Computed values

Within MACE-MPA-0 (machine-learned potential), the Ti_Ta defect in RuNb2Ta2 (I4/mmm) (1 out of 10) is found to have an energy of substitution of -0.2 eV.
Rb substituting for K in KCNSe (P21/c) (1 in 8) was studied in PET-OMAD-S (machine-learned potential), where its energy of substitution equals 0.0 eV.
Mg substituting for Sc in CaScPt2Ga2 (P-3m1) (1 in 6) was studied in PBEsol, where its energy of substitution equals 1.1 eV.
The Mg_Bi defect (3-fold site) in Bi4As3 (R-3m) (1 out of 16) was studied in PBEsol (remark: doubtful), where its energy of substitution equals -0.6 eV.
Within r2SCAN, Sn substituting for Nb in palmierite-type Ba3Nb2O8 (R-3m) (1 in 4) is found to have an energy of substitution of 7.7 eV.
The C_N defect (next to 1 Al and 3 In) in AlInN2 (R3m) (1 out of 16) was studied in r2SCAN+D3(BJ)-ATM, where its energy of substitution equals 3.7 eV.
The P_C defect (site 1 of 2) in VNb2CN2 (Pm) (1 out of 4) was studied in r2SCAN, where its energy of substitution equals 0.5 eV.
Within WC, the Pd_Co defect in Al5CoTa (P4/mmm) (1 out of 4) (remark: doubtful: it includes the strain energy of another functional's geometry) is found to have an energy of substitution of 0.0 eV.
The Ga_Fe defect in FeLa2LiO6 (R-3) (1 out of 4) was studied in N12 (remark: not the ground state; doubtful), where its energy of substitution equals 1.3 eV.
The Ti_Ca defect in K2NiF4-type dicalcium silicate (I4/mmm) (1 out of 10) was studied in HSE06 (remark: doubtful: it includes the strain energy of another functional's geometry), where its energy of substitution equals 2.7 eV.
The Mn_Cu defect (site 1 of 4) in ζ-Sn3Cu10 (P63/m) (1 out of 20) was studied in LDA, where its energy of substitution equals 1.0 eV.
The Ga_Al defect in cubic double perovskite strontium aluminum tantalate (1 out of 4) was studied in optB88-vdW (remark: doubtful: it includes the strain energy of another functional's geometry), where its energy of substitution equals 3.7 eV.
S substituting for Cl in Cs2CdSnCl6 (Fm-3m) (1 in 18) was studied in LDA (remark: doubtful: it includes the strain energy of another functional's geometry), where its energy of substitution equals 2.1 eV.
The Li_Mn defect in Cu3Au-type Pt3Mn (1 out of 8) was studied in MACE-MPA-0 (machine-learned potential), where its energy of substitution equals 0.0 eV.
The O_S defect in stannite-type CZTS (1 out of 16) was studied in r2SCAN+rVV10, where its energy of substitution equals -0.4 eV.
The N_O defect (next to 2 Cd, 1 Ga and 1 In) in GaInCdO4 (Cm) (1 out of 16) was studied in r2SCAN+D3(BJ)-ATM, where its energy of substitution equals 4.6 eV.
The Nb_Ti defect in AuCo4Ti (F-43m) (1 out of 4) was studied in MACE-MPA-0 (machine-learned potential), where its energy of substitution equals 0.4 eV.
The Ga_Au defect (next to 12 Au) in Au7Rh (Fm-3m) (1 out of 28) was studied in HSE06, where its energy of substitution equals -0.6 eV.
Within r2SCAN, the Cd_Pd defect in Ag3PdLa4 (P4/mmm) (1 out of 4) is found to have an energy of substitution of 0.8 eV.
The Cd_Mg defect in Cu3Mg2Ge (P63/mmc) (1 out of 12) was studied in HSE06, where its energy of substitution equals 0.5 eV.
Within r2SCAN+D3(BJ)-ATM+SOC, the Mo_W defect in WTa2 (C2/m) (1 out of 12) (remark: doubtful: it includes the strain energy of another functional's geometry) is found to have an energy of substitution of -0.2 eV.
The Si_As defect in HfCu2As2 (P-3m1) (1 out of 18) was studied in PBEsol, where its energy of substitution equals 0.2 eV.
The Nb_Ge defect (site 2 of 2) in ST12 germanium (1 out of 24) was studied in OFR2 (remark: doubtful: it includes the strain energy of another functional's geometry), where its energy of substitution equals 2.3 eV.
Within TM, the Pd_Zr defect in 1T-zirconium ditelluride (1 out of 9) (remark: doubtful: it includes the strain energy of another functional's geometry) is found to have an energy of substitution of 2.8 eV.